First-principles data

| compound | case | method | Co-N distance (reacting bond in the first reactant) [Å] | Co-N Mayer bond order (reacting bond in the first reactant) | Hirshfeld charge on the Co in the first reactant [e] | Zn-C distance (reacting bond in the second reactant) [Å] | Zn-C Mayer bond order (reacting bond in the second reactant) | Hirshfeld charge on the Zn in the second reactant [e] |
|---|---|---|---|---|---|---|---|---|
| gas-phase ligand exchange Co(Me-amd)2 + Zn(C2H5)2 → Co(Me-amd)(C2H5) + Zn(Me-amd)(C2H5) | Me-amd: N,N'-dimethylacetamidinate | ωB97X-D3(BJ) | 2.03 | 1.08 | 0.37 | 1.96 | 0.97 | 0.48 |